Computed values

| Crystal | Symmetry | System | Method | Remark | Result |
|---|---|---|---|---|---|
| NbAl3 | I4/mmm, #139 | D0₂₂ lattice strained normal to the (001) plane, in-plane lattice parameters held fixed | r2SCAN | past the first instability in r2SCAN | minimum phonon frequency over q-points commensurate with a small supercell at a tensile strain of 18% (excluding acoustic modes at Γ, imaginary given as negative) -1.50 THz; minimum phonon frequency over q-points commensurate with a small supercell at a tensile strain of 21% (excluding acoustic modes at Γ, imaginary given as negative) -2.71 THz |
| Co | Fm-3m, #225 | sheared along [-1-12] on (111), cell otherwise free to relax | PBEsol | - | minimum phonon frequency over q-points commensurate with a small supercell at a shear strain of 14% (excluding acoustic modes at Γ, imaginary given as negative) 1.24 THz |